Computed values

At the DFT (PBEsol) level, a MnP-type rhodium germanide(001) slab (film thickness 9.7 Å) shows a N(E) within ~0.2 eV of E_F of 0.541 states/eV per atom.
At the r2SCAN meta-GGA level, a Zr₂Sb(100) slab (I4/mmm) (film thickness 8.2 Å) shows a N(E) within ~0.2 eV of E_F of 1.044 states/eV per atom.